Al$_{3}$B$_{2}$As$_{5}$ (Imm2), +1.5% biaxial strain in the (100) plane
functional: PET-MAD-S 1.6+D3(BJ) (machine-learned potential)
energy relative to the unstrained structure: 5.536 meV atom⁻¹
avg. in-plane stress (+ = tension): 3.101 GPa

Sn$_{2}$S$_{3}$Te (P$\bar{3}$m1), -0.5% biaxial strain in the (0001) plane
functional: r2SCAN+rVV10+SOC
energy relative to the unstrained structure: 0.553 meV atom⁻¹
avg. in-plane stress (+ = tension): -0.687 GPa

BiLiOSe (P4/nmm), -0.75% biaxial strain in the (001) plane
functional: AM05+SOC
energy relative to the unstrained structure: 0.952 meV atom⁻¹
avg. in-plane stress (+ = tension): -1.115 GPa

CdMgSe$_{2}$ (R3m), -2.4% uniaxial strain along [0001]
functional: PBEsol
energy relative to the unstrained structure: 2.744 meV atom⁻¹
stress along the uniaxial loading direction (positive for tension): -1.293 GPa

Ni$_{6}$Ru$_{3}$WMo$_{2}$ (C2/m), -3.6% biaxial strain in the (001) plane
functional: PET-OMat-S (machine-learned potential)
energy relative to the unstrained structure: 55.75 meV atom⁻¹
avg. in-plane stress (+ = tension): -21.15 GPa

SnO (Pmn2$_{1}$), +0.75% shear strain between [100] and [010]
functional: LDA
energy relative to the unstrained structure: 0.022 meV atom⁻¹
shear stress component: 0.054 GPa

cubic Cs2NaAlF6 (Fm-3m), -1% biaxial strain in the (001) plane
functional: r2SCAN
energy relative to the unstrained structure: 0.435 meV atom⁻¹
avg. in-plane stress (+ = tension): -0.442 GPa

hexagonal CdSe, -1% biaxial strain in the (10-10) plane
functional: PBEsol+D3(BJ)
energy relative to the unstrained structure: 1.159 meV atom⁻¹
avg. in-plane stress (+ = tension): -0.655 GPa